Computed values

r2SCAN gives K on Ga's site in GaAl7N8 (Cm) (an ordered alloy) a Bader charge on K for defect charge state q = -2 of 0.68 e.
r2SCAN predicts that the point defect K_In in ordered In0.25Al0.75As (P-43m) (chemically ordered alloy) (remark: this charge state isn't settled) has a Bader charge on K for defect charge state q = +1 of 0.75 e.
r²SCAN+rVV10 predicts that the point defect K_Al in ordered AlSb0.75As0.25 (P-43m) (chemically ordered alloy) (remark: this charge state isn't settled) has a Bader charge on K for defect charge state q = 0 of 0.73 e.